Formula; Symmetry; Functional; Result
Cs4O4C; Cmc2_1; r2SCAN meta-GGA; volume 26.1 Å³/atom
W3BP2; P-62m; DFT (PBE); "density 12.75 g/cm³; energy above competing phases 19 meV/atom; cohesive energy 6.78 eV/atom; states at Fermi level 0.35 per eV per atom"
CoNaS2; R-3m; DD-r2SCANH; calculated band gap 2.00 eV
LuKRb2Br6; P2_1/c; r2SCAN+rVV10; volume 34.3 Å³/atom
ilmenite-type MgGeO3; R-3; r2SCAN meta-GGA; "shear modulus 108 GPa; Young's modulus 271 GPa"
AuNiRbS2; C2/m; r2SCAN+rVV10; net magnetic moment 0.00 μB/atom
half-Heusler PdYSb; -; r2SCAN+rVV10; net magnetic moment 0.00 μB/atom
ZrCuCsTe3; P2_1/m; HSE06 hybrid DFT; calculated band gap 0.52 eV
HgRb3CsAs2; P-3m1; r2SCAN+rVV10; "density 4.05 g/cm³; energy above competing phases 46 meV/atom; cohesive energy 1.95 eV/atom"
FePdP; Pnma; r2SCAN meta-GGA; "density 8.50 g/cm³; energy above competing phases 61 meV/atom; cohesive energy 4.42 eV/atom; states at Fermi level 0.34 per eV per atom"
CrYCl6; R3; r2SCAN+rVV10; "largest atomic moment 2.70 μB; magnetisation 0.17 T; lead of parallel spins over the best other order 0.0 meV per magnetic atom"
Sn3MgCaS8; R3m; r2SCAN meta-GGA; net magnetic moment 0.00 μB/atom